## TlNa2CsI4 (space group P2/m, no. 10)
r²SCAN with spin–orbit coupling results
valence spin splitting: 0.00 meV
valence spin splitting coefficient α: 0.00 eV Å
conduction spin splitting: 0.00 meV
conduction spin splitting coefficient α: 0.00 eV Å

## pentabismuth heptaoxide nitrate (space group P21/c, no. 14)
r²SCAN with spin–orbit coupling results
valence spin splitting: 0.00 meV
valence spin splitting coefficient α: 0.00 eV Å
conduction spin splitting: 0.00 meV
conduction spin splitting coefficient α: 0.00 eV Å

## ScGeNbO6 (space group P42nm, no. 102)
r²SCAN with spin–orbit coupling results
valence spin splitting: 0.00 meV
conduction spin splitting: 0.00 meV

## silver nitrite (space group Imm2, no. 44)
r²SCAN with spin–orbit coupling results
valence spin splitting: 4 meV
valence spin splitting coefficient α: 0.14 eV Å
conduction spin splitting: 4 meV
conduction spin splitting coefficient α: 0.06 eV Å

## SnMgRb2Te4 (space group I-42m, no. 121)
r²SCAN with spin–orbit coupling results
valence spin splitting: 0.00 meV
conduction spin splitting: 0.00 meV
conduction spin splitting coefficient α: 0.08 eV Å

## CaKP3O9 (space group P-6c2, no. 188)
r²SCAN with spin–orbit coupling results
valence spin splitting: 2 meV
conduction spin splitting: 0.00 meV

## K2NaRhH6 (space group P-3m1)
r²SCAN with spin–orbit coupling results
valence spin splitting: 0.00 meV
valence spin splitting coefficient α: 0.00 eV Å
conduction spin splitting: 0.00 meV
conduction spin splitting coefficient α: 0.00 eV Å

## C10H14O2 (space group P21)
r²SCAN with spin–orbit coupling results
valence spin splitting: 0.00 meV
conduction spin splitting: 0.00 meV

## CdPbS2 (space group R-3m, no. 166)
r²SCAN with spin–orbit coupling results
valence spin splitting: 0.00 meV
valence spin splitting coefficient α: 0.00 eV Å
conduction spin splitting: 0.00 meV
conduction spin splitting coefficient α: 0.00 eV Å

## BiY3O6 (space group R-3, no. 148)
r²SCAN with spin–orbit coupling results
valence spin splitting: 0.00 meV
valence spin splitting coefficient α: 0.00 eV Å
conduction spin splitting: 0.00 meV
conduction spin splitting coefficient α: 0.00 eV Å

## C24H32N6O2S4 (space group P-1, no. 2)
r²SCAN with spin–orbit coupling results
valence spin splitting: 0.00 meV
valence spin splitting coefficient α: 0.00 eV Å
conduction spin splitting: 0.00 meV
conduction spin splitting coefficient α: 0.00 eV Å

## Cs4HTeI (space group I4mm)
r²SCAN with spin–orbit coupling results
valence spin splitting: 0.00 meV
conduction spin splitting: 0.00 meV

## SnZrCd2O6 (space group R3, no. 146)
r²SCAN with spin–orbit coupling results
valence spin splitting: 0.00 meV
conduction spin splitting: 0.00 meV

## Bi2CdCaCs2 (space group P-4m2, no. 115)
r²SCAN with spin–orbit coupling results
valence spin splitting: 0.00 meV
conduction spin splitting: 6 meV
conduction spin splitting coefficient α: 0.62 eV Å

## ZrLiCsCl6 (space group P-31c, no. 163)
r²SCAN with spin–orbit coupling results
valence spin splitting: 0.00 meV
valence spin splitting coefficient α: 0.00 eV Å
conduction spin splitting: 0.00 meV
conduction spin splitting coefficient α: 0.00 eV Å

## Cs2Na2B10O17 (space group C2/c)
r²SCAN with spin–orbit coupling results
valence spin splitting: 0.00 meV
valence spin splitting coefficient α: 0.00 eV Å
conduction spin splitting: 0.00 meV
conduction spin splitting coefficient α: 0.00 eV Å

## CuAg3S2 (space group I41/a, no. 88)
r²SCAN with spin–orbit coupling results
valence spin splitting: 0.00 meV
valence spin splitting coefficient α: 0.00 eV Å
conduction spin splitting: 0.00 meV
conduction spin splitting coefficient α: 0.00 eV Å

## K2Sn(OH)6 (space group R-3)
r²SCAN with spin–orbit coupling results
valence spin splitting: 0.00 meV
valence spin splitting coefficient α: 0.00 eV Å
conduction spin splitting: 0.00 meV
conduction spin splitting coefficient α: 0.00 eV Å

## ThCeCa2P4 (space group P2/m, no. 10)
r²SCAN with spin–orbit coupling results
valence spin splitting: 0.00 meV
valence spin splitting coefficient α: 0.00 eV Å
conduction spin splitting: 0.00 meV
conduction spin splitting coefficient α: 0.00 eV Å

## SrZnUO5 (space group C2/c)
r²SCAN with spin–orbit coupling results
valence spin splitting: 0.00 meV
valence spin splitting coefficient α: 0.00 eV Å
conduction spin splitting: 0.00 meV
conduction spin splitting coefficient α: 0.00 eV Å

## V2Fe3Ge2 (space group R3m)
r²SCAN with spin–orbit coupling results
valence spin splitting: 10 meV
valence spin splitting coefficient α: 0.19 eV Å
conduction spin splitting: 0.00 meV

## Na3CO3Cl (space group R-3c, no. 167)
r²SCAN with spin–orbit coupling results
valence spin splitting: 0.00 meV
valence spin splitting coefficient α: 0.00 eV Å
conduction spin splitting: 0.00 meV
conduction spin splitting coefficient α: 0.00 eV Å

## AlGa4CuTe8 (space group P-42m, no. 111)
r²SCAN with spin–orbit coupling results
valence spin splitting: 0.00 meV
valence spin splitting coefficient α: 0.26 eV Å
conduction spin splitting: 12 meV
conduction spin splitting coefficient α: 0.27 eV Å

## NaSn2IBr4 (space group C2/m)
r²SCAN with spin–orbit coupling results
valence spin splitting: 0.00 meV
valence spin splitting coefficient α: 0.00 eV Å
conduction spin splitting: 0.00 meV
conduction spin splitting coefficient α: 0.00 eV Å